DFT results

Within r²SCAN, a neutral As monovacancy (next to 6 Cu and 1 Mg) in MgCuAs (magnesium copper arsenide) [P3m1] (54-atom cell, chemical potentials of the pure elements) is found to have an E_f of 2.2 eV. Within optB86b-vdW, a two-dimensional structure of Hf3Se2 (hafnium selenide) [I4/mmm] (thickness of 3 layers) is found to have a N(E) within ~0.2 eV of EF of 0.316 states/eV per atom. Within r²SCAN, intermetallic Ti4Ag5Au [Amm2] is found to have a density of 8.979 g cm⁻³, a mean nearest-neighbour distance of 2.798 Å, a unit cell dimension a of 4.814 Å, a lattice parameter b of 4.813 Å, a lattice parameter c of 14.81 Å and an average distance between Au and its 10 nearest neighbours of 2.850 Å. Within optB86b-vdW, Sb-site Sn (site 1 of 2) in Ca8BiSb5 (calcium bismuth antimonide) [I-4] (1 of 10 replaced) (remark: doubtful: it includes the strain energy of another functional's geometry) is found to have a ΔE_sub of 1.2 eV.